crystal, case, theory, remark, result
an O vacancy near the interface of amorphous Al2O3 on amorphous InGa3Zn2O8, "1.2 Å into the amorphous Al2O3 from interface 1, at a site bonded to 2 Al + 1 Ga", HISS, one site in one model; shallow levels aren't counted; a nearby site is lower; a lower state of another sort isn't counted; includes a wider rearrangement of the stack; a lower structure may be missing, "stable charge state at the VBM of amorphous InGa3Zn2O8 2 e; q(EF = E_CBM), a-InGa3Zn2O8 0.00 e"
fluorine substituting for oxygen in amorphous indium gallium oxide with In:Ga = 1:1, "mean for 3 sites with 1 indium and 2 gallium next to the defect anion, Fermi level at the bottom of the conduction band, ½F2 and ½O2 as references", HSE06 hybrid DFT, a learned potential made the glass; not checked against measurements; some sites trap no further electrons, "E_form, charge state +1 -0.30 eV"
amorphous InGaZnO4, "O atom (bonded to 2 Ga and 2 Zn at 1.88 to 2.07 Å), defect-free, quenched sample 4", r²SCAN with semicore states, such values missed their lab check; a learned potential made the glass, ¹⁷O QCC (C_Q) 4.09 MHz
an isolated pair of neutral Cu and Ta atoms, "lowest electronic state found, head-on collision, by centre-of-mass energy", scalar-relativistic CCSD(T), "not checked against measurements; lacks spin-orbit coupling, which matters here; less sure, as one determinant describes the pair poorly", distance of closest approach at 30 eV 1.317 Å; distance of closest approach at 100 eV 1.071 Å